clean RuAl(110), surface Ru atom (bonded to 6 Al and 4 Ru, and to C of the adsorbate; 0.1 Å above the adsorbate-free surface's top heavy atom) beside intact adsorbed CO, coverage = 1.00/nm2 / RPBE ΔSCF on r²SCAN+rVV10 geometries (remark: its lab check passed, but had no case like this) / Ru 3d5/2 binding energy shift relative to the substrate peak: 0.55 eV